Computed values

With r2SCAN+rVV10, we obtain for CHF3 on 1L h-BN, free-standing (intact molecule, surface coverage 0.74 nm^-2) a shortest non-bonded adsorbate H to surface B distance of 2.86 Å, a largest change in C-F bond length on adsorption of 0.002 Å and a largest change in C-H bond length on adsorption of 0.001 Å.